DFT results

AuSbSn in P3m1 was studied in PBEsol (remark: without LO-TO splitting), where its ω_max(Γ) equals 135 cm⁻¹.